Within PET-OMat-S (machine-learned potential), neutral zirconium on the iron site in As2 Fe1 Zr1 (P4/nmm) (32-atom cell, from the pure elements) is found to have a formation energy of 1.16 eV.
a Cs1 S2 Se1 Ti1(100) slab (P-1) (5.4 Å film) was studied in PBEsol, where its surface energy σ equals 0.27 J/m^2.
Within HSEsol+SOC, an Au2 Nb1(10-10) slab (P6/mmm) (12.0 Å film) is found to have a computed E_gap of 0.00 eV.
SnWMoS6 (Cm) was studied in SOGGA (remark: doubtful), where its electron effective mass equals 1.00 m0.
a S1 Se2 Sr3(11-20) slab (P-3m1) (10.8 Å film) was studied in HSE06, where its computed E_gap equals 2.61 eV.
Al1 Ga2 Li3 O6 (C2/m) was studied in LDA, where its reciprocal of the direction-averaged inverse hole effective mass equals 1.595 m0.
A neutral nitrogen vacancy defect (5-fold site) in Hf6 N8 Sc1 (Fm-3m) (60-atom cell, from the pure elements) was studied in r²SCAN (remark: doubtful), where its formation energy equals 3.69 eV.
Within GW (G₀W₀@r2SCAN), the (100) surface of InTaO4 (Cmmm) (6.8 Å film) is found to have a computed minimum direct energy gap of 4.263 eV.
an Al1 Ca1 Ir2 Zr1(100) slab (I-4m2) (6.3 Å film) was studied in vdW-DF3-opt1 (remark: doubtful), where its D(E) averaged from about 0.2 eV below to about 0.2 eV above E_F equals 0.594 states/eV per atom.
Within optPBE-vdW, a neutral iron vacancy defect in Fe1 Ni5 Pd2 (I4/mmm) (32-atom cell, from the pure elements) (remark: doubtful: it includes the strain energy of another functional's geometry) is found to have a formation energy of 1.80 eV.
Al5P2As2Sb (R3m) was studied in PBEsol, where its computed E_gap equals 0.24 eV.
Ga1 In1 Li2 S4 (I-4) was studied in r²SCAN, where its single-crystal elastic constant C44 equals 31.50 GPa, its polycrystalline Poisson's ratio ν (Hill average) equals 0.300, its polycrystalline longitudinal sound velocity equals 4.758 km s⁻¹, its transverse acoustic velocity v_T in polycrystalline form equals 2.543 km s⁻¹ and its Debye characteristic temperature from elastic data equals 304.0 K.
Ag3 Au4 (Immm) was studied in PBEsol, where its softest optical mode frequency at q = 0 (negative if unstable) equals 36.32 cm-1.
Within LDA, a Pd3 Rh1 Sc4(110) slab (P4/mmm) (4.5 Å film) is found to have a computed E_gap of 0.00 eV.
a Pt7 V1(100) slab (I4/mmm) (7.8 Å film) was studied in PBEsol, where its computed E_gap equals 0.00 eV.
Within v2-sregTM, tin substituting for gallium in Cu1 Ga1 O3 S1 Sr2 (P4/nmm) (25% Sn) (remark: doubtful) is found to have a total spin magnetic moment of the cell of 0.288 μB and a largest atomic spin magnetic moment of 0.074 μB.